With optB88-vdW//r2SCAN+rVV10, we obtain for the reaction O-[C3H9Si]* + Ta(NtBu)(NMe2)3 → O-Ta(NtBu)(NMe2)2* + [C3H9Si]NMe2 (Ta(NtBu)(NMe2)3 = (tert-butylimido)tris(dimethylamido)tantalum) at a full inhibitor layer of (dimethylamino)trimethylsilane (bound by SiMe3(NMe2) + H* → SiC3H9* + C2H7N; 2.8 per nm²) on a-SiO2 with an OH site density of 4.1 sites/nm² (1.45 nm² surface unit cell) (remark: not checked against measurements; one patch of a glass that a learned potential made; the slab has a lower form) a final-state energy with products adsorbed, relative to reactants at infinite separation of 0.28 eV and a reaction energy from the separated reactants to the separated products of -0.26 eV.
Calculations on the reaction [C3H3N2]H* + HfCl4 → [C3H3N2]HfCl3* + HCl at a full inhibitor layer of imidazole (bound by imidazole + OH* → C3H3N2* + H2O; 3.3 per nm²) on a-HfO2 with an OH site density of 6.7 sites/nm² (1.19 nm² slab cell, gas phase at 10 Pa) with transition-state theory on rev-vdW-DF2//r2SCAN+rVV10 (remark: not checked against measurements; an unconfirmed saddle; one patch of a glass that a learned potential made; with estimated vibrations) yield a log10 of the rate constant from the adsorbed state in s⁻¹ at 250 °C of -6.1.